GGA-PBEsol run on Ruddlesden-Popper Sr4Ti3O10 with 2 La for Sr and 2 Sc for Ti in 2 formula units, lowest arrangement found, stress-free, space group P1, the ideal Ruddlesden-Popper cell's axes a ≤ b (remark: the same calculation in PBEsol on the r2SCAN+rVV10 structure missed its lab check; the Ruddlesden-Popper cell can't hold tilts that may lower it) finished: optical permittivity along a = 5.26, optical permittivity along b = 5.27, optical permittivity along c = 5.14
r²SCAN+rVV10 run on ScF3(100) at its fivefold site, reaction Sc(CH3COO)* + 2 F* → Sc vacancy + ScF2(CH3COO)(g) at a top Sc atom (originally bonded to 5 F), 1.62 nm² cell (remark: not checked against measurements; includes a rearrangement of the surface; the vacancy's form may be peculiar to r2SCAN+rVV10) finished: desorption energy of the etch product = 5.77 eV
PBEsol (partly with r²SCAN force constants) + T-matrix and Boltzmann transport run on zinc-blende gallium phosphide, chromium-on-gallium substitution, net charge: -1, unpaired electrons: 4, free-carrier scattering omitted (remark: the same calculation in r2SCAN missed its lab check on dopants that give free carriers; the defect's scattering is probably a little low; leaves out scattering by the defect's spin or reorientation; rough, as its electronic state depends on the k-points; sensitive to a small gap between the defect's levels) finished: threshold defect concentration (lowering the lattice thermal conductivity at 300 K by 10%) = 7e+17 cm⁻³, threshold defect concentration (lowering the lattice thermal conductivity at 300 K by 50%) = 1.3e+19 cm⁻³
r²SCAN run on extra Ta atom in organosilicate glass (SiCOH) with CH₂ as a quarter of its bridges, charge state +3, averaged over the lowest-energy site in each cell (remark: this method missed its lab check; the glass is a bond-switching model) finished: distance from Ta to its nearest atom = 1.70 Å
r²SCAN+rVV10//rev-vdW-DF2 run on the reaction NH* → H* + N* on Si-terminated HfSi(210) (axes b < c < a) (remark: the same calculation in rev-vdW-DF2 missed its lab check) finished: activation barrier from the adsorbed reactant = 1.79 eV
HSE06 ΔSCF on r²SCAN+rVV10 geometries run on clean (001)-oriented monoclinic HfO₂ surface, Ru atom (bonded to 10 C) of intact adsorbed RuCp2, coverage = 0.95/nm2 (remark: its lab check passed, but had no case like this; the surface is metastable, as it has a lower form; its calibration, in a metal, may not carry over; a bond of the surface opens; less sure for a transition metal in a compound) finished: core-level Ru 3d5/2 binding energy (from the vacuum level of the adsorbate-free surface, calibrated to one measured line) = 286.35 eV
ωB97M-V/SMD//B3LYP-D4 with no outer waters run on aqueous [Mg(C2HO4)(H2O)4]⁺, octahedral, singlet, ligand bound by 2 carboxyl O, protonated at carboxyl O; ligand, in any protonation state: oxalate finished: HOMO energy = -10.524 eV, LUMO energy (may be a diffuse state) = 0.450 eV, continuum solvation energy = -385.6 kJ/mol, dipole moment (about the center of mass) = 18.36 D
r²SCAN run on 4H-silicon carbide (P6₃mc, #186), silicon antisite on the carbon site adjacent to a titanium-on-silicon substitution, 4H polytype, charge +1, C3v symmetry, atom: the defect's Si, with 3 Si and 1 Ti as neighbours finished: single-atom (Einstein) wavenumber (stiffest axis, with all other atoms held) = 462 cm-1, single-atom (Einstein) wavenumber (middle axis, with all other atoms held) = 459 cm-1, single-atom (Einstein) wavenumber (softest axis, with all other atoms held) = 394 cm-1
r²SCAN ΔSCF on r²SCAN+rVV10 geometries run on adsorbate-free Cu(100), C atom (bonded to 3 H and C) of intact adsorbed acetic acid, coverage = 0.99/nm2 (remark: not checked against measurements) finished: initial-state part of the C 1s shift (relative to C bonded to 3 H and C in gaseous AcOH, after adding the adsorbate-free surface's work function) = 1.01 eV
r²SCAN run on amorphous Ga-Zn oxide (Ga:Zn = 2:1), Zn atom (bonded to 4 O; 3.35 Å from the defect) at an O vacancy (charge +2; the missing O was bonded to 2 Ga and 1 Zn; nearest metals Ga at 2.1 Å, Zn at 2.1 Å, Ga at 2.5 Å, Zn at 2.8 Å and Ga at 3.1 Å) (remark: such values missed their lab check; a learned potential made the glass; includes a lasting rearrangement of the glass) finished: quadrupole coupling C_Q of ⁶⁷Zn = -20.8 MHz, field-gradient asymmetry η = 0.72
rev-vdW-DF2 run on OH-terminated α-cristobalite SiO₂(101) with 4.9 single Si-OH groups per nm², band of the bend of CH bonded to two C and Ru (mixed with the C-C stretch of CH bonded to two C and Ru; the 2nd highest in wavenumber of 3 such; 3 modes per cell) at the reacting site before the step O-Ru(EtCp)* + N2H4 → O-Ru(NHNH2)* + EtCpH (earlier: Ru(EtCp)(dmpd) binds at O-H and loses dmpd as Hdmpd; dmpd = 2,4-dimethylpentadienyl), A_cell = 1.6 nm² (remark: such values missed their lab check in r2SCAN+rVV10) finished: harmonic wavenumber (intensity-weighted mean) = 996 cm-1
B2GP-PLYP-D3(BJ)//ωB97X-D3(BJ) run on gaseous SnMe3(NiPr2), name: (diisopropylamido)trimethyltin (remark: not checked against measurements) finished: vertical ionization energy = 7.17 eV, adiabatic ionization energy = 6.73 eV